Simulation summary

When the complex formed by a manganese substitutional on gallium and a magnesium substitutional on gallium in gallium(III) nitride (charge 0, spin 3/2, about Cs symmetry, nucleus: Mg with 4 N at 2.02 to 2.12 Å, part of the defect, 3.18 Å from the atom with the most spin) is calculated with DD-PBE0 on HSE06 geometries, the ²⁵Mg quadrupolar coupling constant CQ is 7.09 MHz and the atomic spin population (Voronoi partitioning) is 0.004 electrons.

When a lithium substitutional on magnesium in magnesia (charge +1, spin 1, about Cs symmetry, nucleus: Mg with 6 O at 2.01 to 2.23 Å, 2.23 Å from the atom with the most spin, mean of 2 alike) is calculated with HSE (remark: HSE06, which gave the structure, may spread the hole too far), the ²⁵Mg quadrupolar coupling constant CQ is 4.99 MHz, the ηQ is 0.10, the atomic spin population (Voronoi partitioning) is 0.003 electrons, the integrated s spin density inside the atomic PAW sphere is -0.003 electrons and the integrated d spin density inside the atomic PAW sphere is 0.002 electrons.

We ran r²SCAN on HSE06 geometries on the complex formed by a silicon substitutional on boron and a magnesium substitutional on boron in hexagonal boron nitride (at the measured lattice, charge +1, spin 1/2, about C1 symmetry, nucleus: Mg with 4 N at 1.92 to 2.19 Å, part of the defect, 2.0 Å from the atom with the most spin) and found that its ²⁵Mg quadrupolar coupling constant CQ is 10.8 MHz and its atomic spin population (Voronoi partitioning) is 0.003 electrons.

When Mg on Hf's site next to interstitial H in HfO2 (space group Pca21) (charge 0, spin 1/2, about C1 symmetry, nucleus: Mg with 7 O at 2.05 to 2.41 Å and 1 H at 2.16 Å, part of the defect, 2.1 Å from the atom with the most spin) is calculated with PBEsol on HSE06 geometries (remark: this charge is never the stable one; the electron may be partly the host's own), the ²⁵Mg quadrupolar coupling constant CQ is 7.17 MHz and the atomic spin population (Voronoi partitioning) is -0.004 electrons.

When Mg on Ga's site next to interstitial Ga in β-Ga2O3 (space group C2/m) (charge +1, spin 1/2, on the Ga site with 6 O at a mean 2.00 Å, about C1 symmetry, nucleus: Mg with 6 O at 2.01 to 2.17 Å, part of the defect, 3.22 Å from the atom with the most spin) is calculated with PBEsol on HSE06 geometries (remark: this charge is never the stable one; the sign means little, as η is near 1), the ²⁵Mg quadrupolar coupling constant CQ is -2.76 MHz.

We ran r²SCAN on HSE06 geometries on the complex formed by a native carbon interstitial and a magnesium substitutional on silicon in 4H-silicon carbide (space group P63mc) (4H polytype, charge +1, spin 1/2, on the quasi-cubic site of Si, about Cs symmetry, nucleus: Mg with 5 C at 1.89 to 2.11 Å and 3 Si at 2.32 to 2.55 Å, part of the defect, 1.91 Å from the atom with the most spin) and found that its ²⁵Mg quadrupolar coupling constant CQ is -26.8 MHz and its atomic spin population (Voronoi partitioning) is 0.021 electrons.